Calculated properties

single W adatom on the W/Cu(100) surface alloy with 25% W in the top layer
functional: PBEsol
remark: not checked against measurements; a lower site may have been missed; the adatom is metastable, as it's lower once it enters or rearranges the surface; it may sink or react before it hops; the adatom is partly embedded, or the surface buckles under it; the added element's arrangement is assumed
activation energy for adatom exchange with a surface atom: 0.221 eV